Simulation summary

Calculations on (cyclopentadienyl)tris(dimethylamido)hafnium adsorbed on a full inhibitor layer of isopropanol (bound by iPrOH → C3H7O* + ½ H2; 3.4 per nm²), less one molecule per cell, on bare Cu(111) (1.48 nm² cell) with r2SCAN+rVV10 yield a nearest-neighbor distance from the molecule's H to surface Cu of 2.64 Å, a precursor Hf height relative to the top of the undisturbed layer (highest heavy atom) of 2.4 Å and a Bader charge of the adsorbate of -0.03 e.